Computed values

Task: estimate the r2SCAN result for brenkite (Ca2(CO3)F2).
Answer: calculated VBM–CBM gap 6.01 eV

Q: What does r2SCAN+U give for Ba2CuO3 in P42/mmc, tetragonal?
A: The calculated VBM–CBM gap is 0.97 eV.

Task: estimate the MS2 result for Y2AgBiAl2Ti2O12 in P1, triclinic.
Answer: calculated VBM–CBM gap 1.94 eV

Task: estimate the HSE06 result for Na4Zn3(AsO4)3Cl in P-43n.
Answer: calculated VBM–CBM gap 5.21 eV

Task: estimate the r2SCAN result for CsRbGa2TaO5(AsO4) in P212121, orthorhombic.
Answer: calculated VBM–CBM gap 4.22 eV

Q: What does HSE06 give for half-Heusler TiPtSn in F-43m, cubic?
A: The calculated VBM–CBM gap is 1.31 eV.

Q: What does HSE06 give for V2Ru4ZnSn in P4/mmm?
A: The calculated VBM–CBM gap is 0.00 eV.

Task: estimate the r2SCAN+rVV10 result for Li3AgPb2Te4 in P3m1, trigonal.
Answer: calculated VBM–CBM gap 1.47 eV